Simulation summary

With DFT-r2SCAN, we obtain for Na on Cd's site next to a vacancy of Te in zinc-blende CdTe (F-43m) (charge -1, atom: Te with 3 Cd at 2.80 Å and 1 Na at 3.04 Å, 3.0 Å from the defect) a net Bader charge on Te in the ground state of -0.72 e and a change in Te Bader charge relative to the perfect crystal of -0.11 e.